a F10K4Ni3(001) slab (I4/mmm, No. 139) was studied in r²SCAN+U, where its ionisation energy equals 5.83 eV.
Within DFT (r2SCAN), a F2Sr2Te(103) slab (I4/mmm, No. 139) is found to have an ionisation energy of 3.41 eV.